Computed values

| Compound | Symmetry | Theory | Electronic DOS in a window of about ±0.4 eV centered on the Fermi energy [states/eV per atom] |
|---|---|---|---|
| ordered Sn₀.₁₂₅Ge₀.₈₇₅ | R3, No. 146 | DFT-HSE06 | 0.169 |